Simulation summary

Task: estimate the PBE result for the (110) facet of TiMo4 in I4/m, No. 87 (film thickness 15.0 Å).
Answer: density of states within about 0.2 eV of the Fermi energy 0.788 states/eV per atom

Q: What does r²SCAN+D3(BJ) give for Hf2TiS6 in C2/m?
A: The average interlayer spacing is 5.813 Å.